First-principles data

Crystal	System	Theory	Remark	Arrhenius activation energy of the reaction from the adsorbed state at 400 °C [eV]	lg(k/s⁻¹) for the reaction starting from the adsorbed state, 400 °C	log10 of the reverse rate constant in s⁻¹ at 400 °C	Base-10 logarithm of the reactive sticking coefficient, 400 °C
amorphous SiO2 with 4.1 OH per 100 Å² of surface	reaction O-[C3H9Si]* + MoCl5 → O-MoCl4* + [C3H9Si]Cl at a full inhibitor layer of (dimethylamino)trimethylsilane (bound by SiMe3(NMe2) + H* → SiC3H9* + C2H7N; 2.8 per nm²), 1.45 nm² supercell, gas pressure 10 Pa	transition-state theory on rev-vdW-DF2//r2SCAN+rVV10	not checked against measurements; one patch of a glass that a learned potential made; the slab has a lower form; with estimated vibrations	1.71	-0.6	3.9	-14.4